Calculations on cubic HfO2 with Meep, on r2SCAN with the gap of HSE06 yield an ER of the wire-grid polarizer (WGP) at 193 nm of 9.6 dB and a wire-grid transmittance T at λ = 193 nm of 25 %.
Calculations on Mg2ZnS3 (Cmc2_1) (temperature: 300) with r2SCAN+rVV10 yield a lattice contribution to the c-axis thermal conductivity at room temperature from Boltzmann transport theory at the r2SCAN level of 15.50 W m-1 K-1.